Task: estimate the r2SCAN+D3(BJ)-ATM result for In$_4$NSb$_2$As (Pmm2, no. 25).
Answer: near-Fermi-level density of states (DOS, window half-width ≈ 0.4 eV) 0.152 states/eV per atom and enthalpy of mixing ΔH$_{mix}$ from the Pmm2 end members In$_4$NAs$_3$ and In$_4$NSb$_3$ 36.09 meV per atom